DFT results

According to HSE, Li3Cr2TiSe6 [C2/m] has a theoretical smallest direct band-gap energy Eg,dir of 1.56 eV.

According to HSE, tetragonal Bi1 In1 Pt2 Zr2 [I-42d, No. 122] has a theoretical smallest direct band-gap energy Eg,dir of 1.17 eV, a theoretical E_gap with SO coupling of 1.04 eV and a theoretical min. direct gap (incl. SOC) of 1.04 eV.

According to HSE, AgNi2F6 [P42/mnm] has a theoretical smallest direct band-gap energy Eg,dir of 2.04 eV.

At the HSE level, cubic F8 K6 Mn1 [Fm-3m, No. 225] shows a theoretical smallest direct band-gap energy Eg,dir of 4.56 eV.

According to HSE, Rb3PuF7 [Cm] has a theoretical smallest direct band-gap energy Eg,dir of 4.17 eV.

At the HSE level, monoclinic La1 O6 Tl3 [P21/m, No. 11] shows a theoretical smallest direct band-gap energy Eg,dir of 1.47 eV, a theoretical E_gap with SO coupling of 1.27 eV and a theoretical min. direct gap (incl. SOC) of 1.47 eV.

At the HSE level, hexagonal H1 Pu1 Se1 [P-6m2, No. 187] shows a theoretical smallest direct band-gap energy Eg,dir of 1.29 eV.

At the HSE level, monoclinic Cl4 Cs2 In1 Rb1 [P2/m, No. 10] shows a theoretical smallest direct band-gap energy Eg,dir of 4.31 eV and a theoretical E_gap with SO coupling of 4.07 eV.

According to r²SCAN, RbIrIO6 [P312] has a theoretical smallest direct band-gap energy Eg,dir of 0.47 eV and a theoretical E_gap with SO coupling of 0.36 eV.

At the HSE level, triclinic C20H16Cl4 [P-1, No. 2] shows a theoretical smallest direct band-gap energy Eg,dir of 4.74 eV and a theoretical E_gap with SO coupling of 4.72 eV.

At the HSE level, H10B2N2 [Pc] shows a theoretical smallest direct band-gap energy Eg,dir of 7.52 eV and a theoretical E_gap with SO coupling of 7.50 eV.

According to HSE, BeCN2 [I-4m2] has a theoretical smallest direct band-gap energy Eg,dir of 5.51 eV and a theoretical E_gap with SO coupling of 5.00 eV.

At the HSE level, trigonal Ag1 Cr1 H6 Rb2 [P-3m1, No. 164] shows a theoretical smallest direct band-gap energy Eg,dir of 3.38 eV.

According to HSE, cubic Cr1 Ge1 Ru2 [Fm-3m, No. 225] has a theoretical smallest direct band-gap energy Eg,dir of 0.35 eV.

At the HSE level, CsGeICl2 [Cm] shows a theoretical smallest direct band-gap energy Eg,dir of 1.41 eV, a theoretical E_gap with SO coupling of 1.37 eV and a theoretical min. direct gap (incl. SOC) of 1.37 eV.

According to HSE, monoclinic Cl6 Eu5 O4 Si1 [C2/c, No. 15] has a theoretical smallest direct band-gap energy Eg,dir of 3.12 eV.

At the HSE level, tetragonal Li2 O4 Tc1 [I-42d, No. 122] shows a theoretical smallest direct band-gap energy Eg,dir of 1.60 eV.

According to HSE, triclinic C13H18N8 [P-1, No. 2] has a theoretical smallest direct band-gap energy Eg,dir of 4.15 eV and a theoretical E_gap with SO coupling of 4.05 eV.

At the GW (G₀W₀@r2SCAN) level, CaHfN2 [R-3m] shows a theoretical smallest direct band-gap energy Eg,dir of 2.45 eV, a Z factor at the valence band edge of 0.76, a renormalisation factor Z at the conduction-band minimum of 0.81, a theoretical E_gap with SO coupling of 1.58 eV and a theoretical min. direct gap (incl. SOC) of 2.36 eV.

According to HSE, monoclinic barium dioxide [C2/c, No. 15] has a theoretical smallest direct band-gap energy Eg,dir of 5.12 eV and a theoretical E_gap with SO coupling of 4.99 eV.

According to HSE, orthorhombic Li1 Na1 Pd1 Se2 [Cmc21, No. 36] has a theoretical smallest direct band-gap energy Eg,dir of 2.08 eV and a theoretical E_gap with SO coupling of 1.48 eV.

According to HSE, monoclinic Br6 Ce2 K1 [C2/m, No. 12] has a theoretical smallest direct band-gap energy Eg,dir of 0.75 eV.

According to HSE, Ca3Tm2UN6 [C2/m] (remark: 4f levels left out) has a theoretical smallest direct band-gap energy Eg,dir of 2.86 eV, a theoretical E_gap with SO coupling of 2.61 eV and a theoretical min. direct gap (incl. SOC) of 2.65 eV.

According to HSE, rhombohedral Am1 O8 P2 Sr2 [R-3m, No. 166] has a theoretical smallest direct band-gap energy Eg,dir of 2.20 eV.